TASK predicts that a Ge vacancy near the interface of HfO2/SiO2 on Si0.75Ge0.25(001) strained to Si (7.3 Å into the Si0.75Ge0.25 from interface 4, the lower (001) face of Si0.75Ge0.25 against SiO2, at a site bonded to 1 Ge + 3 Si) (remark: one site in one model; one charge is only metastable; a nearby site is lower; a lower state of another sort isn't counted; not converged with the cell's size; the same calculation in HSE06 missed its lab check) has a Fermi level position above the Si0.75Ge0.25 VBM where the stable charge state changes between +2 and +1 of -0.58 eV.

TASK predicts that a Si vacancy near the SiO2/Si0.75Ge0.25(110) interface (Si0.75Ge0.25 strained to Si) (0.8 Å into Si0.75Ge0.25 from interface 2, local environment 1 O + 3 Si) (remark: one site in one model; one charge is only metastable; includes a wider rearrangement of the stack; its rebonding leaves an atom further out short of a bond; not converged with the cell's size; the same calculation in HSE06 missed its lab check) has a Fermi level position above the Si0.75Ge0.25 VBM where the stable charge state changes between +2 and +1 of -0.51 eV, a Fermi level position above the Si0.75Ge0.25 VBM where the stable charge state changes between +2 and 0 of -0.96 eV and a Fermi level position above the Si0.75Ge0.25 VBM where the stable charge state changes between +1 and 0 of -1.41 eV.